Calculated properties

We ran rev-vdW-DF2 on the reaction H2O* + O* → 2 OH* on Si-terminated PtSi(011) (axes b < a < c) and found that its transition-state O–H bond length for the bond being broken is 1.05 Å, its H···O distance in the TS geometry (bond making) is 1.49 Å, its magnitude of the imaginary vibrational wavenumber at the saddle point, slab kept rigid is 95 cm-1, its q_ads(TS), net Bader charge is -1.38 e and its ZPE(TS) − ZPE(reactant state) is -0.05 eV. We ran rev-vdW-DF2 on *H2O + *Cl → *HCl + *OH on MoSi2(10-11) (hexagonal, Si-terminated) and found that its transition-state O–H bond length for the bond being broken is 1.33 Å, its H···Cl distance in the TS geometry (bond making) is 1.48 Å, its magnitude of the imaginary vibrational wavenumber at the saddle point, slab kept rigid is 267 cm-1, its q_ads(TS), net Bader charge is -0.75 e and its ZPE(TS) − ZPE(reactant state) is -0.12 eV. We ran rev-vdW-DF2 on the surface step H2O* + I* → HI* + OH* on δ-Ni2Si(100) terminated by Ni, with Miller indices referred to axes b < a < c and found that its transition-state O–H bond length for the bond being broken is 1.65 Å, its H···I distance in the TS geometry (bond making) is 1.71 Å, its magnitude of the imaginary vibrational wavenumber at the saddle point, slab kept rigid is 243 cm-1, its q_ads(TS), net Bader charge is -0.61 e and its ZPE(TS) − ZPE(reactant state) is -0.14 eV. We ran rev-vdW-DF2 on the splitting of surface-bound HCOOH into surface-bound HCOO and one H adatom on Ru(0001) with C6H5C2H5 preadsorbed at an areal density of 1.3 nm⁻² (1.59 nm² cell, PhEt: ethylbenzene) and found that its transition-state O–H bond length for the bond being broken is 1.35 Å, its magnitude of the imaginary vibrational wavenumber at the saddle point, slab kept rigid is 1039 cm-1, its q_ads(TS), net Bader charge is -0.42 e and its ZPE(TS) − ZPE(reactant state) is -0.17 eV.